DFT results

* CrPdAs in P-62m, (10-10) surface, 11.2 Å film: r2SCAN meta-GGA magnetic moment 1.13 μB per atom
* tetragonal SnNi2Tb2 (100) surface in P4/mbm, 3.6 Å thick film: DFT (PBEsol) magnetic moment 2.35 μB per atom
* ThCr2Si2-type Co2NdP2: HSE06 hybrid DFT magnetic moment 0.97 μB per atom
* rhombohedral Cu2NiPd (10-10) surface in R-3m, 4.5 Å thick film: HSE06 hybrid DFT magnetic moment 0.26 μB per atom
* tetragonal Co4Fe3 (101) surface in I4/mmm, 8.3 Å thick film: DFT (PBEsol) magnetic moment 2.19 μB per atom
* trigonal AlNdGe2 in P-3m1: HSE12 (remark: doubtful: it relaxed to a cell whose proportions differ from the given one's by over 8%) magnetic moment 0.99 μB per atom
* orthorhombic nickel(II) metavanadate (NiV2O6) in Amm2, (010) surface plane, 8.0 Å thick film: r2SCAN+rVV10 magnetic moment 0.22 μB per atom
* trigonal V3SrBa2O9 in P-3m1: rVV10 (remark: doubtful: the k-mesh, or the interpolation on it, may be too coarse) magnetic moment 0.05 μB per atom
* orthorhombic GaCr3C (110) surface in Cmcm, 10.9 Å thick film: BEEF-vdW (remark: doubtful) magnetic moment 0.22 μB per atom
* monoclinic IrBaO4 in C2/c: r2SCAN meta-GGA magnetic moment 0.17 μB per atom
* tetragonal Cu2PuSi2 in I4/mmm: DFT (PBEsol) (remark: not the ground state) magnetic moment 1.01 μB per atom
* cubic IrFeTi2 in Fm-3m: DFT (PBEsol) magnetic moment 0.19 μB per atom